First-principles data

* KNaCdSnS4 (space group #5): GGA-PBEsol (remark: doubtful: it relaxed to a cell whose proportions differ from the given one's by over 8%) median of the energy distribution of optical transitions 5.569 eV